Ru4Al3B2 (space group P4/mmm, No. 123) / r²SCAN / plasma energy ħω_p: 3.4 eV / root-mean-square Fermi velocity: 0.46 ×10⁶ m/s / N_↑(EF) + N_↓(EF): 0.24 per eV per atom / λep: 0.30 / λtr: 0.23 / energy below which phonons contribute 50% of the transport coupling constant λtr: 21 meV
BaZnSn (space group P63/mmc, No. 194) / r²SCAN / plasma energy ħω_p: 1.5 eV / root-mean-square Fermi velocity: 0.43 ×10⁶ m/s / N_↑(EF) + N_↓(EF): 0.16 per eV per atom / λep: 0.13 / λtr: 0.17 / energy below which phonons contribute 50% of the transport coupling constant λtr: 11 meV
Pd3Se2 (space group R32, No. 155) / r²SCAN / a-axis plasma energy: 3.4 eV / ωp (E ∥ c): 3.5 eV
TiMo4 (space group R-3m, No. 166) / r²SCAN / plasma energy ħω_p: 5.7 eV / root-mean-square Fermi velocity: 0.66 ×10⁶ m/s / N_↑(EF) + N_↓(EF): 0.45 per eV per atom / λep: 0.23 / λtr: 0.23 / energy below which phonons contribute 50% of the transport coupling constant λtr: 25 meV
Sc2MgIr4Ga (space group P4/mmm, No. 123) / PBEsol + spin-orbit coupling / plasma energy ħω_p: 4.6 eV / root-mean-square Fermi velocity: 0.62 ×10⁶ m/s / N_↑(EF) + N_↓(EF): 0.31 per eV per atom / λep: 0.15 / λtr: 0.15 / energy below which phonons contribute 50% of the transport coupling constant λtr: 14 meV
TaNbPt2 (space group Cmmm) / r²SCAN / a-axis plasma energy: 6.5 eV / plasma energy ħω_p in the b direction: 6.2 eV / ωp (E ∥ c): 6.7 eV
Fe3AlSi2 (space group P4/mmm, No. 123) / r²SCAN / a-axis plasma energy: 5.0 eV / ωp (E ∥ c): 4.7 eV
Ti2Ir3In2 (space group R-3m, No. 166) / PBEsol + spin-orbit coupling / plasma energy ħω_p: 3.2 eV / root-mean-square Fermi velocity: 0.40 ×10⁶ m/s / N_↑(EF) + N_↓(EF): 0.43 per eV per atom / λep: 0.25 / λtr: 0.24 / energy below which phonons contribute 50% of the transport coupling constant λtr: 14 meV
C15 TaV2 (space group Fd-3m, No. 227) / r²SCAN / plasma energy ħω_p: 3.2 eV / root-mean-square Fermi velocity: 0.16 ×10⁶ m/s / N_↑(EF) + N_↓(EF): 2.23 per eV per atom / λep: 1.09 / λtr: 1.30 / energy below which phonons contribute 50% of the transport coupling constant λtr: 24 meV
PrPdIn (space group P-62m, No. 189) / r²SCAN / a-axis plasma energy: 3.0 eV / ωp (E ∥ c): 4.4 eV
YPt2B (space group P6222, No. 180) / r²SCAN / plasma energy ħω_p: 1.6 eV / root-mean-square Fermi velocity: 0.26 ×10⁶ m/s / Allen–Dynes logarithmically averaged phonon energy: 17 meV / α²F(ω)/ω-weighted RMS phonon energy: 34 meV / λ⟨ω²⟩: 160 meV² / median phonon energy weighted by α²F(ω)/ω: 15 meV
Rb2Au3 (space group Immm) / r²SCAN / plasma energy ħω_p: 4.0 eV / root-mean-square Fermi velocity: 0.97 ×10⁶ m/s / N_↑(EF) + N_↓(EF): 0.19 per eV per atom / λep: 0.27 / λtr: 0.26 / energy below which phonons contribute 50% of the transport coupling constant λtr: 6.6 meV